amorphous Al2O3 with 7.2 OH per nm², MoCl5 adsorbed on a full inhibitor layer of pyrrole (bound by pyrrole + OH* → C4H4N* + H2O; 2.7 per nm²), less one molecule per cell,, 1.11 nm² cell by r2SCAN+rVV10 (remark: one patch of a glass that a learned potential made; the slab has a lower form) → nearest-neighbour distance from the molecule's Cl to surface H 2.54 Å, nearest-neighbour distance from the molecule's Mo to surface O 2.31 Å, nearest-neighbour distance from the molecule's Cl to surface Al 2.33 Å, elevation of the precursor's Mo above the highest non-hydrogen atom of the undisturbed layer -0.2 Å, q_Bader of the adsorbed molecule -0.75 e
gas-phase dissociative electron attachment e⁻ + SiMe3(iBu) → SiMe3⁻ + iBu by PBE0-D3(BJ)//ωB97X-D3(BJ) (remark: not checked against measurements) → thermochemical threshold at 0 K 2.89 eV
step TiF4* + H* → TiF3* + HF* on the Al-terminated γ-TiAl(110) surface by harmonic transition-state theory on r2SCAN+rVV10//rev-vdW-DF2 (remark: the same calculation in rev-vdW-DF2 missed its lab check on barriers; the slab's lower magnetic state isn't used) → log10 of the forward rate constant in s⁻¹ at 200 °C, per site at unit coverages -16.3, log10 of the forward rate constant in s⁻¹ at 300 °C, per site at unit coverages -11.0, log10 of the forward rate constant in s⁻¹ at 400 °C, per site at unit coverages -7.3
Al(NMe2)3 adsorbed on Si(100)-(2×1), with one H on each dimer atom, coverage 0.85 per nm², reacted: AlC6H19N3 (with H from the surface, on Si) by RPBE-D3//r2SCAN+rVV10 (remark: not checked against measurements; counts from the monomer, though the vapour can be largely dimers; other products may be lower) → reactive adsorption energy from the gas (negative if exothermic) -1.40 eV
non-crystalline GeO2, reaction Ge-O + H2O → Ge-OH + H-O of one molecule with one Ge-O bond, site selected as typical, Ge–O distance 1.76 Å, first shell of 4 O for the attacked Ge and 2 Ge for the leaving O, Ge–O–Ge = 126° by r2SCAN on r2SCAN+rVV10 geometries (remark: barely checked against measurements; a learned potential made the glass; probably about 0.2 eV too low, to judge by coupled cluster on molecules; the highest of 2 saddles) → TS energy (relative to the isolated molecule and bare glass) 0.92 eV
surface reaction SiHCH3_ads → CH3_ads + SiH_ads on tetragonal MoSi2(112), Si termination by rev-vdW-DF2 (remark: not checked against measurements; the surface itself rearranges) → Δ_rE for separately adsorbed species -0.26 eV
W adatom on bare TaC(100), unreacted with the surface by DFT (PBEsol) (remark: the same calculation in r2SCAN+rVV10 missed its lab check) → adsorption energy relative to the isolated gas-phase atom (positive = exothermic) 5.14 eV
a parallel bilayer of WSi2N4 midway between AbBcBbA BcCaCcB and AbBcBbA CaAbAaC stacking, sites lettered from the bottom, anions in capitals, doped by two symmetric gates, carriers at 300 K, atoms held fixed by rev-vdW-DF2 (remark: not checked against measurements) → electronic free energy relative to AbBcBbA BcCaCcB stacking with 3×10¹³ holes per cm² 11.71 meV per unit cell, electronic free energy relative to AbBcBbA BcCaCcB stacking with 1×10¹³ holes per cm² 11.74 meV per unit cell, electronic free energy relative to AbBcBbA BcCaCcB stacking with 0.3×10¹³ holes per cm² 11.67 meV per unit cell, electronic free energy relative to AbBcBbA BcCaCcB stacking with no carriers 11.60 meV per unit cell, electronic free energy relative to AbBcBbA BcCaCcB stacking with 0.3×10¹³ electrons per cm² 11.68 meV per unit cell, electronic free energy relative to AbBcBbA BcCaCcB stacking with 1×10¹³ electrons per cm² 11.71 meV per unit cell
L11 PtCu (R-3m) by RPBE + Boltzmann transport (remark: the same calculation in r2SCAN missed its lab check) → λ_a at 295 K, electron mean free path from (ρλ)_a/ρ_ph,a 21.6 nm, c-axis electron mean free path at 295 K, ρλ/ρ_ph 30.6 nm, current-weighted electron mean free path along the a axis at 295 K 23.6 nm, λ_e along c (current-weighted, T = 295 K) 31.2 nm
interstitial K atom in hydrogenated amorphous carbon (a-C:H) containing 36 at.% H, E_F = (E_VBM + E_CBM)/2 by r2SCAN meta-GGA (remark: not checked against measurements; the glass is a bond-switching model) → stable charge state q 1 e
Sr3Hg2 (P4/mbm), r2SCAN-relaxed structure by PBEsol + Boltzmann transport with a constant mean free path (remark: not checked against measurements; a lower, magnetic state may exist) → transverse orbital magnetoresistance Δρ/ρ at Bλ = 100 T nm (averaged over three axes) 2.9 %, transverse orbital magnetoresistance Δρ/ρ at Bλ = 1000 T nm (averaged over three axes) 45 %, orbital magnetoresistance with field parallel to current (average of three axes, B times mean free path = 100 T nm) 1.2 %, orbital magnetoresistance with field parallel to current (average of three axes, B times mean free path = 1000 T nm) 17 %
amorphous mixed oxide of indium, gallium and zinc in the atomic proportions 1:2:1, O atom (neighbours Ga at 1.81 Å (which has 4 O), Ga at 1.92 Å (5 O), In at 2.19 Å (6 O); 1.67 Å from the defect) at an O vacancy (charge +2; the missing O was bonded to 3 Ga; nearest metals Ga at 2.0 Å, Ga at 2.1 Å, Ga at 2.2 Å, Zn at 2.7 Å and Zn at 3.1 Å), 1 eV broadening, energies calibrated against the measured ZnO peak by r2SCAN with half a core hole (remark: not checked against measurements; a learned potential made the glass) → peak absorption cross section at the oxygen K edge (1st peak out of 4) 1.27 Mb, O K-edge absorption cross section at the 2nd of 4 peaks 0.77 Mb, O K-edge XANES peak cross-section (peak 3 of 4) 0.68 Mb, O K-edge XAS peak cross-section (peak 4 of 4) 0.45 Mb
clean Mo(110), tricarbonyl(cycloheptatriene)molybdenum adsorbed, lateral cell area 1.12 nm², under 10 Pa of gas by transition-state theory on optB88-vdW//r2SCAN+rVV10 (remark: not checked against measurements; the adsorbed molecule has a nearly broken bond) → log10 θ_mol,eq (fractional, non-reactive) at 250 °C 0.0
ligand exchange in water ([Au(H2O)2]⁺ + NO3⁻ ⇄ [Au(NO3)(H2O)] + H2O), ligand, in any protonation state: nitrate by LC-ωPBE-D3(BJ)/SMD//B3LYP-D4 with no outer waters (remark: the same calculation in ωB97M-V/SMD missed its lab check; the method's mean absolute error on like measurements is 8.8 log units) → log10 of the complex formation constant at 25 °C 2.8
amorphous InGaZnO4 (a-InGaZnO4), Ga atom (bonded to 4 O; 2.61 Å from the defect) at an O vacancy (charge +2; the missing O was bonded to 1 In and 2 Ga; nearest metals In at 2.1 Å, Ga at 2.6 Å, Ga at 2.7 Å, Ga at 2.8 Å and Zn at 3.0 Å) by r2SCAN meta-GGA (remark: such values missed their lab check; a learned potential made the glass; includes a lasting rearrangement of the glass) → ⁷¹Ga QCC (C_Q) 12.4 MHz, quadrupolar asymmetry parameter η_Q 0.53
the gas-phase reaction ZnHF → ZnF + H by r2SCAN-D4//PBE0-D3(BJ) → bond dissociation energy at 298 K (as an enthalpy) 335.6 kJ mol⁻¹
B2 TiRu (Pm-3m), r2SCAN-relaxed structure by r2SCAN + SOC → Fermi velocity averaged over the Fermi surface 7.45 ×10⁵ m/s
wurtzite AlN alloyed with Mg and Hf at 16.7% and 16.7% of the cation sites, respectively, fully relaxed, single Al32Mg8Hf8N48 SQS by HSE06 hybrid DFT (remark: not checked against measurements) → a-axis length 3.240 Å, unit-cell parameter c 5.029 Å
isolated system of one neutral neon atom and one neutral rhenium atom, spin treatment: unrestricted, state: lowest found by scalar-relativistic Hartree-Fock (remark: unlike r2SCAN's) → number of spin-up minus spin-down electrons with the atoms 1.5 Å apart 5, number of spin-up minus spin-down electrons with the atoms 1.6 Å apart 5
gaseous IrCp(C2Me2)(CO)⁺, doublet, cation of: (2-butyne)(carbonyl)(cyclopentadienyl)iridium by ωB97X-D3(BJ) → Hirshfeld charge on Ir 0.22 e, Hirshfeld charge on the Cp ligand 0.38 e, Hirshfeld charge on the 2-butyne ligand 0.28 e, CO ligand charge (Hirshfeld) 0.12 e, Hirshfeld spin density on Ir 0.50, Cp spin population (Hirshfeld) 0.23
H interstitial in amorphous In-Ga-O (In:Ga = 1:5), charge +1, H bonded to an O whose Ga neighbours lie at 1.91 and 1.95 Å, next O at 1.77 Å from the H by r2SCAN meta-GGA (remark: a learned potential made the glass; this method's wavenumbers just missed their lab check) → harmonic wavenumber of the O–H stretching mode 3187 cm-1, O–H distance 0.992 Å, net Bader charge of H 0.62 e
a-TiO2 (4.1 OH/nm²), reaction O-H* + MoO2Cl2 → O-MoO2Cl* + HCl at a full inhibitor layer of butanethiol (bound by BuSH + OH* → C4H9S* + H2O; 2.7 per nm²), 1.46 nm² of surface per supercell by r2SCAN+rVV10 (remark: not checked against measurements; an unconfirmed saddle; one patch of a glass that a learned potential made) → energy of the transition state with respect to the separated reactants -0.60 eV, E_TS − E_IS, with the adsorbed state as initial state (IS) 0.71 eV, change in transition-state energy due to the inhibitor (inhibited − uninhibited, most favorable site on each) 0.27 eV
rock-salt MgO, Ga_Mg, charge +1, atom: Mg with 6 O at 2.08 to 2.20 Å, 4.2 Å from the defect by HSE06 ΔSCF on r2SCAN geometries (remark: such values missed their lab check, which had only other elements; the frozen core may make Mg's shifts 10 to 20% too large) → Mg 2p core-level shift relative to the perfect crystal 0.44 eV
β-Ga2O3 (C2/m), F on O's site next to a vacancy of Ga, charge -2, on the Ga site with 4 O at 1.84 to 1.87 Å, the Ga site with 4 O at 1.84 to 1.87 Å, the Ga site with 4 O at 1.84 to 1.87 Å and the O site with 3 Ga at 1.84 to 1.94 Å by r2SCAN meta-GGA → Bader charge on a single O atom at 3.4 Å from the defect centre -1.29 e, O Bader charge averaged over 2 atoms located 4.0 Å from the center of the defect -1.30 e, Bader charge on a single Ga atom at 5.4 Å from the defect centre 2.02 e, Bader charge on a single Ga atom at 5.5 Å from the defect centre 2.01 e, Bader charge on a single O atom at 5.6 Å from the defect centre -1.27 e
tetragonal P42/nmc ZrO2 with Sr substituting 3.12% of the cation sites and charge-compensating vacancies on 1.56% of the O sites, on a (111) polar-phase template at -1% epitaxial strain, in its own energetically favored orientation, one Zr31SrO63 quasirandom configuration by r2SCAN+rVV10 → mass density 6.040 g cm⁻³, effective polar vibrational mode frequency 177 cm-1
bare TiN(100) slab, trimethylaluminium adsorbed, 1.16 nm² of surface per supercell by transition-state theory on r2SCAN+rVV10 (remark: not checked against measurements) → activation energy for molecular desorption from the Arrhenius equation at 250 °C 2.05 eV, log10 of the pre-exponential factor for molecular desorption in s⁻¹ at 250 °C 19.3, log10 of the first-order rate constant for molecular desorption in s⁻¹ at 150 °C -5.1, log10 of the first-order rate constant for molecular desorption in s⁻¹ at 250 °C -0.4, log10 of the first-order rate constant for molecular desorption in s⁻¹ at 350 °C 2.7, log10 of the first-order rate constant for molecular desorption in s⁻¹ at 450 °C 5.0
W (Im-3m), migration of a substitutional Mo impurity atom into a neighboring V_W, hop length 2.74 Å, hop vector (0.5, 0.5, 0.5) in units of the lattice vectors a, b, c by LAK + a wind-force scattering model (remark: the same calculation in r2SCAN missed its lab check; the calculated sign isn't robust; its sign is often wrong in transition metals) → K (= Z*_w·ρ, j ∥ jump direction, negative along the electron flow) -63 μΩ·cm
gaseous IrCl(OH)⁻, triplet, anion of: chloro(hydroxo)iridium by ωB97X-D3(BJ) → iridium–chlorine distance 2.274 Å, iridium–oxygen distance 1.944 Å, ∠Cl–Ir–O 178 deg
an O vacancy near the interface of amorphous Al2O3 on amorphous InGaZnO4, 0.2 Å into the amorphous InGaZnO4 from interface 1, at a site bonded to 1 Al + 1 Ga + 1 Zn by HSE06 hybrid DFT (remark: one site in one model; one charge is only metastable; the glass itself may hold the carrier; a lower structure may be missing; this method missed its lab check; includes rebonding) → ΔQ (+2/0) 17.2 amu^½ Å
hydroxylated α-cristobalite SiO2(101) with 4.9 single silanols per nm², reaction O-H* + Ru(EtCp)(dmpd) → O-Ru(EtCp)* + Hdmpd (first ligand exchange; dmpd = 2,4-dimethylpentadienyl), slab model with a 1.63 nm² lateral cell by RPBE//r2SCAN+rVV10 (remark: r2SCAN+rVV10 missed its lab check on barriers) → surface reaction barrier from the adsorbed reactant, E_act 1.36 eV, E_TS − E(separated reactants) 1.45 eV, reverse activation energy from the adsorbed products 0.34 eV, overall reaction barrier, maximum energy rise from any state to a subsequent state, including product desorption 1.45 eV
gaseous Nb(OEt)2, name: diethoxoniobium by B2GP-PLYP-D3(BJ)//ωB97X-D3(BJ) (remark: not checked against measurements) → vertical ionisation energy (VIE) 6.64 eV, ionization energy (adiabatic) 6.43 eV
gas-phase dissociative ionization e⁻ + NHEt → NEt + H⁺ + 2 e⁻, parent molecule: ethylaminyl radical by PBE0-D3(BJ)//ωB97X-D3(BJ) (remark: not checked against measurements) → thermochemical threshold at 0 K 17.19 eV